DFT results

Formula & Symmetry & Theory & Result \\
\hline
La2Ni2Ge3 & Cmcm & r²SCAN & cell volume per atom 19.7 Å³/atom \\
K2DyBiSe4 & P2/m & r2SCAN+rVV10 & electron effective mass m_e* along the b direction 0.20 mₑ; effective electron mass at 6° to the a direction 0.42 mₑ; electron effective mass at 6° from c* 1.8 mₑ \\
SrIn4 & C2/m & r²SCAN & number of electrons in occupied 5s states per In atom 1.2; occupied In 5s band center relative to the Fermi level -5.68 eV; number of electrons in occupied 5p states per In atom 2.2; occupied In 5p band center relative to the Fermi level -2.90 eV \\
Rb2ZnCl4 & Pnma & r2SCAN+rVV10 & hole effective mass along [010] 0.60 mₑ; m_h* along a 9.6 mₑ; hole effective mass along the c axis 12 mₑ \\
La2MnRh3Sn4 & P-4m2 & r²SCAN & ω_p 2.78 eV; rms electron group velocity at E_F 3.29 ×10⁵ m/s; λ × ρ_0 23.2 ×10⁻¹⁶ Ω m²; minimum plasma frequency 1.61 eV; maximum Drude plasma frequency 3.21 eV; electrical resistivity times electron mean free path (ρ·λ) for transport along the best axis 18.0 ×10⁻¹⁶ Ω m² \\
TiV5Mo2 & I4/mmm & r²SCAN & ω_p 6.31 eV; rms electron group velocity at E_F 4.38 ×10⁵ m/s; λ × ρ_0 6.19 ×10⁻¹⁶ Ω m²; minimum plasma frequency 6.27 eV; maximum Drude plasma frequency 6.33 eV; electrical resistivity times electron mean free path (ρ·λ) for transport along the best axis 6.12 ×10⁻¹⁶ Ω m² \\
SrHf15O31 & P1 & HSE06 & calculated electronic band gap 4.80 eV \\
Ti6NbCo5 & Immm & r²SCAN & Ti–Co nearest-neighbor distance 2.55 Å; Ti–Nb nearest-neighbor distance 2.64 Å \\
BaMg5Cu2 & Immm & r²SCAN & number of electrons in occupied 5p states per Ba atom 6.0; occupied Ba 5p band center relative to the Fermi level -13.75 eV; number of electrons in occupied 3d states per Cu atom 9.9; occupied Cu 3d band center relative to the Fermi level -3.05 eV \\
LaNiSn & Pnma & r²SCAN & unscreened Drude plasma energy 2.66 eV; lowest of the three principal unscreened plasma energies 2.23 eV; lowest plasmon energy 13.21 eV; solar absorptivity of the opaque material 49 %; visible light transmittance of a 10 nm film 26 %; bandwidth of hyperbolic dispersion 0.00 eV \\
CsPaTeO6 & Imma & r2SCAN shifted to the HSE06 gap & static refractive index n(0) 1.85; high-frequency dielectric constant 3.42; refractive index at 589 nm 1.88; long-wavelength refractive-index anisotropy 0.032; refractive-index anisotropy at 589 nm 0.033; Abbe's number 35 \\
SrMg2Ti2O7 & Imm2 & r2SCAN shifted to the HSE06 gap & n_a(589 nm) 2.16; refractive index n_b at 589 nm 2.08; n_c(589 nm) 2.11 \\
Y2NiFeO6 & P21/c & r2SCAN+U & mean Y Bader volume 11.9 Å3; mean Ni Bader volume 7.9 Å3; mean Fe Bader volume 7.0 Å3; mean O Bader volume 11.9 Å3 \\
TaMnFeSn & F-43m & r²SCAN & Fe–Sn nearest-neighbor distance 2.70 Å; Ta–Mn nearest-neighbor distance 2.70 Å \\
Ca2VO4 & P2_1/c & r2SCAN+U & magnetic moment per atom 0.00 μB/atom \\
MgZnGa14 & Cmmm & r²SCAN & reflectivity at 450 nm 93 %; reflectivity at 550 nm 93 %; reflectivity at 633 nm 93 %; reflectivity at 650 nm 93 % \\